DFT results

C6H6TlIO2 (P-1, #2), on the lattice of C6H6AlIO2
functional: r2SCAN+D3(BJ)
directional harmonic mean hole mass ⟨1/m_h*⟩⁻¹: 2.775 m_0

Zn6SSe4Te (P3m1, #156)
functional: MACE-MPA-0 (machine-learned potential)
compression modulus: 55 GPa

TaHfW4 (C2/m, #12), on the lattice of TaNbW4
functional: DFT (r2SCAN)
average nearest-neighbor distance ⟨d_NN⟩: 2.733 Å
mean distance d_avg of the 8 nearest atoms from the Hf site: 2.834 Å

antiperovskite tetracobalt nitride, +1.5% biaxial strain in the (001) plane
functional: DFT-PBEsol
mean atomic volume: 10.2 Å³ per atom

ordered W0.5Mo0.5S1.5Se0.5, two-dimensional (2D) nanosheet, +2% uniaxial strain in its plane, at right angles to a shortest lattice vector, other dimensions held
functional: HISS
electron effective mass m*: 0.30 m_0

KBaAs (F-43m), on the lattice of KBaSb
functional: DFT-PBEsol
ν_H: 0.214
longitudinal wave speed c_L in a polycrystal: 2.684 km s⁻¹
polycrystalline transverse sound velocity: 1.619 km s⁻¹
θ_D from the mean sound velocity: 150.0 K

C14H4Te12 (P21)
functional: rVV10
directional harmonic mean hole mass ⟨1/m_h*⟩⁻¹: 0.806 m_0

ordered Sc0.5Al0.5N (R-3m, #166)
functional: DFT (r2SCAN)
remark: without LO-TO splitting
highest phonon wavenumber at q = 0 (without LO–TO splitting): 702 cm-1